When a film of cubic BaNbO3(100) on orthorhombic SrHfO3(010) is calculated with r2SCAN+rVV10 (remark: this method failed a lab check: work of separation), the work per unit area to separate the interface into two free surfaces is 2.96 J/m2.